Simulation summary

formula, space group, functional, enthalpy of formation [eV atom⁻¹], expt.
TbCoGe, Pnma, PBE, -0.65, -
CuBiCl₄, C2/m, PET-MAD-S 1.6+D3(BJ) (machine-learned potential), -0.92, -
CsBr, P6₃/mmc, WC, -2.07, "CsBr (Pm-3m): formation enthalpy -395 kJ/mol, or -2.05 eV/atom (298 K)"
In7GaN8, P3m1, PET-OMAD-S (machine-learned potential), -0.06, -